Calculated properties

V2TiS5Te in P3m1 by SOGGA -> magnetic moment 0.16 μB per atom
HfMoO₆W in P312 by PBEsol (remark: doubtful) -> magnetic moment 0.20 μB per atom
Mn₃Nb₂Si in R3̄m by r2SCAN+rVV10 -> magnetic moment 0.67 μB per atom
Pt₅V in Cmmm by r2SCAN -> magnetic moment 0.21 μB per atom